Calculated properties

r2SCAN with HSE06 band edges predicts that silver on the aluminum site (AgAl) in ordered Sc0.125Al0.875N (space group Cm, No. 8) (an ordered alloy, on the 2a site with 4 N neighbours at a mean 1.91 Å) (remark: less sure for a partly filled d or f shell; may be too deep; the host's gap may be too narrow) has a transition level above valence band (+1/0) of 1.06 eV and a transition level below conduction band (+1/0) of 4.29 eV.
LC-ωPBE-D3(BJ)/SMD//B3LYP-D4 gives SiF3–Ge(GeH3)3 + H2O (aqueous Si–Ge cleavage, SiGe cluster model) (3 further explicit waters, in pure water, associative path) (remark: this method missed its lab check; in ωB97M-V/SMD it lies below a neighboring minimum, so is no barrier from that side) a Gibbs energy of the third transition state relative to the separated reactants (H transfer, 25 °C) of 62.0 kJ/mol.
PBE0-D3(BJ)/SMD//B3LYP-D4 with 12 explicit outer waters gives [V(NH3)(H2O)5]³⁺(aq) ⇌ [V(NH3)(OH)(H2O)4]²⁺(aq) + H⁺(aq) (remark: the same calculation in ωB97M-V/SMD missed its lab check; the method's mean absolute error on like measurements is 2.2 log units) a pKa at 25 °C of -0.8.
HSE06 ΔSCF on r2SCAN geometries predicts that an O atom (neighbours Ga at 1.97 Å (which has 4 O), Ga at 1.98 Å (4 O), Zn at 1.99 Å (4 O), In at 2.31 Å (5 O); 1.99 Å from the defect) at an O vacancy (charge +2; the missing O was bonded to 1 Ga and 3 Zn; nearest metals Zn at 1.7 Å, Zn at 2.4 Å, Ga at 2.4 Å, Zn at 3.0 Å and Ga at 3.3 Å) in non-crystalline In–Ga–Zn oxide with [In]:[Ga]:[Zn] = 1:1:2 (remark: not checked against measurements; a learned potential made the glass; includes a lasting rearrangement of the glass; without the cell's charged background, about 0.2 eV higher per unit of positive charge) has a core-level O 1s binding-energy shift (relative to its element's mean in the defect-free film) of 0.52 eV.
GGA-PBEsol predicts that Ru48Ta12C40 (amorphous) (melt-quenched) (remark: some light atoms bonded to each other; a learned potential made the glass) has a shortest distance from Ta to the nearest Ta of 2.90 Å, a shortest distance from Ta to the nearest C of 2.07 Å, a shortest distance from Ta to the nearest Ru of 2.50 Å, a shortest distance from C to the nearest C of 1.37 Å, a shortest distance from C to the nearest Ru of 1.92 Å and a shortest distance from Ru to the nearest Ru of 2.39 Å.
r2SCAN+rVV10 with HSE06 band edges gives I on S's site in 3R-MoS2 (space group R3m) (on the 3a site with 3 Mo neighbours at a mean 2.40 Å) (remark: this method missed its lab check) a highest stable charge of 1 e.
RPBE//r2SCAN+rVV10 predicts that the reaction GaCl3(PEt3)2* + 3 H* (on O) → Ga vacancy holding 3 H + GaCl3(PEt3)2(g) at a top Ga atom (originally bonded to 3 O) on bare β-Ga2O3(010) (1.37 nm² cell) (remark: not checked against measurements; a state may be metastable; crowded by its periodic images; the surface is metastable, as it has a lower form) has a desorption energy of the etch product of -0.85 eV.
r2SCAN on rescaled PBEsol geometries gives a free-standing 0.79 nm thick (0001) film of Co (space group P63/mmc) (4 atomic layers, with 9.6 O atoms/nm² adsorbed in an ordered layer on the top face) (remark: not checked against measurements) an adsorption energy per O atom (against ½ O2, negative if bound, without zero-point energy) of -2.35 eV.
LDA predicts that perovskite SrZrO3 with 2 Y substituting for Sr and 1 Sr vacancy per 8 formula units (lowest arrangement found, stress-free, space group Pm, pseudocubic axes a ≤ b ≤ c) (remark: not checked against measurements) has a lattice constant a of 3.994 Å, a lattice constant b of 4.023 Å, a lattice constant c of 4.035 Å, a volume per formula unit of 64.82 Å³, a mean bond angle at the anions that join octahedra of 150.6 degrees and a largest deviation of a cell angle from 90° of 1.2 degrees.
HSE06 on r2SCAN geometries gives a Ga atom (neighbours O at 1.87, 1.87, 1.88 and 1.91 Å; nearest metal Ga at 3.06 Å; 4.56 Å from the defect) at an O vacancy holding one H (charge 0; as H on metal; the missing O was bonded to 2 Ga and 1 Zn; nearest metals Ga at 1.8 Å, Zn at 2.0 Å, Ga at 2.2 Å, Ga at 2.6 Å and Ga at 2.8 Å) in Ga-Zn-O in the amorphous phase (Ga:Zn at. ratio 5:1) (remark: not checked against measurements; a learned potential made the glass; it may ionize in a larger cell; this method's Ga and In couplings were 30 to 70% too small in two measured radicals; the isotropic part lacks core polarization; this form is never the stable one in HSE06) an isotropic ⁶⁹Ga hyperfine coupling of 206 MHz, a principal ⁶⁹Ga hyperfine value (smallest in size) of 200 MHz, a principal ⁶⁹Ga hyperfine value (middle in size) of 201 MHz and a principal ⁶⁹Ga hyperfine value (largest in size) of 217 MHz.
PBEsol ΔSCF on r2SCAN+rVV10 geometries gives an N atom (in a molecule with no bond to the surface; bonded to 2 C and Hf; accepting an H bond from N; one of 4 alike) of intact adsorbed Hf(NEtMe)4 on (0001) surface of β-Si3N4 with NH2 and NH coverages of 6.0 and 6.0 nm⁻² (coverage 0.67 per nm²) (remark: not checked against measurements) a core-level N 1s binding-energy shift (relative to N bonded to 2 C and Hf in gaseous Hf(NEtMe)4) of -0.68 eV.
HSE06 at r2SCAN's lattice gives the complex formed by a lanthanum vacancy defect and nitrogen on the oxygen site (VLa–NO) in A-type lanthanum oxide (charge +4, at a 4-fold site of O, C1 symmetry) a mean distance from N to 3 O neighbours (for the defect's N) of 1.242 Å.
r²SCAN gives a Zn atom (bonded to 4 O; 3.82 Å from the defect) at an O vacancy holding one H (charge +1; as H on metal; the missing O was bonded to 1 In, 1 Ga and 2 Zn; nearest metals Ga at 1.8 Å, Zn at 2.0 Å, In at 2.5 Å, Zn at 2.6 Å and Ga at 3.2 Å) in amorphous In-Ga-Zn oxide (In:Ga:Zn = 1:1:4) (remark: such values missed their lab check; a learned potential made the glass) a quadrupole coupling C_Q of ⁶⁷Zn of -26.6 MHz and a field-gradient asymmetry η of 0.44.
HSE06 on r2SCAN geometries predicts that an Ga atom dissolved interstitially in amorphous Al3O3N (charge +1, Fermi level at mid-gap, mean over cells' lowest sites) (remark: not checked against measurements; a learned potential made the glass) has a solution energy (against a free Ga atom) of -1.43 eV.
DD-PBE0 on r2SCAN geometries predicts that an extra Co atom in hydrogenated amorphous silicon carbonitride (SiCN:H) with 21% H (charge +1, mean over cells) (remark: not checked against measurements; the glass is a bond-switching model; the guest binds to a flaw of the glass in some cells; the glass settles at the lowest site, which raises the barrier; an electronic state is unsure; a lower path may be missing) has a barrier to migrate 10 Å from its lowest site of 2.63 eV.
PBEsol on r2SCAN+rVV10 geometries predicts that a suspended 6-cation-layer-thick TiO2 membrane cut parallel to the (101) plane of anatase (I41/amd) (2×1 cell, bare, doped with 2 La for Ti and 1 O vacancy per 39 Å² cell, dopants in the second cation layer) (remark: the same calculation in r2SCAN+rVV10 missed its lab check) has a segregation energy from the film's middle (negative if favorable) of -0.048 eV per La.